Calculated properties

* vacuum-separated ZrO₂ (1̄11) slab containing 6 cation layers and constructed from the monoclinic structure (space group P21/c), 2×1 cell, bare, doped with 2 Al for Zr and 1 O vacancy per 89 Å² cell, dopants in the outermost cation layer: one-shot HSE06 on r2SCAN+rVV10 orbitals and geometries (remark: not checked against measurements) Al solution energy referenced to α-Al2O3 and m-ZrO₂ 0.762 eV per Al
* free-standing HfO₂ slab (parent phase: tetragonal P42/nmc, orientation: (101), cation layers: 6), indexed on a 3.6 × 3.6 × 5.2 Å cell, with 2 H2O taken up on each face, doped with 1 Al for Hf and 1 interstitial H per 45 Å² cell, dopants in the outermost cation layer at the face with the lower vacuum level before doping: r2SCAN on r2SCAN+rVV10 geometries (remark: not checked against measurements; the doped film is only metastable) Al dopant formation energy with α-Al2O3 and H₂O as sources and monoclinic HfO₂ as sink -0.630 eV per Al